First-principles data

| crystal | case | theory | remark | result |
|---|---|---|---|---|
| antiparallel bilayer of WSi2N4 on MoSi2N4 sliding from AbBcBbA BaAcAaB to AbBcBbA CbBaBbC stacking | stacking listed bottom to top, anions in uppercase, layers strained to a common in-plane lattice constant | LDA | not checked against measurements | lattice constant 2.882 Å; change in the electrostatic potential step (vacuum above minus below) 0.4 mV; switchable 2D polarization (half the magnitude of the change in the vertical dipole per area) 0.002 pC/m; sliding barrier (out of AbBcBbA BaAcAaB stacking) 39.79 meV per unit cell; sliding barrier per area (out of AbBcBbA BaAcAaB stacking) 5.532 meV/Å²; sliding barrier (out of AbBcBbA CbBaBbC stacking) 0.21 meV per unit cell |
| 5-layer WS2 with AbA BcB AbA BcB AbA stacking | stacking order: bottom → top, anions: uppercase | r2SCAN+rVV10 | - | lattice constant (fixed at the lone layer's) 3.173 Å; electrostatic potential step (vacuum above minus below) 0.0 mV; out-of-plane 2D polarization (positive upward) 0.000 pC/m |
| R-stacked bilayer MoSe2 sliding from the AbA BcB to the AbA CaC configuration | out-of-plane pressure of 4 GPa, stacking labeled bottom to top, anions in uppercase | rev-vdW-DF2 | not checked against measurements | lattice constant (fixed at the lone layer's) 3.294 Å; change in the electrostatic potential step (vacuum above minus below) 195.5 mV; switchable 2D polarization (half the magnitude of the change in the vertical dipole per area) 0.866 pC/m; 2D elastic constant C11 of one layer 115.6 N/m; 2D elastic constant C12 of one layer 25.0 N/m |
| 5-layer stack of WSe2 in AbA CaC AbA BcB CaC stacking | stacking order: bottom → top, anions: uppercase | rev-vdW-DF2 | not checked against measurements | lattice constant (fixed at the lone layer's) 3.299 Å; interlayer binding energy (per interface) 22.47 meV/Å²; electrostatic potential step (vacuum above minus below) -106.6 mV; out-of-plane 2D polarization (positive upward) -0.944 pC/m |